formula	space group	system	functional	average electron effective mass [m_0]
monoclinic C4HN5	#14	+2.4% biaxial strain in the (010) plane, other dimensions held	r2SCAN+D3(BJ)	3.00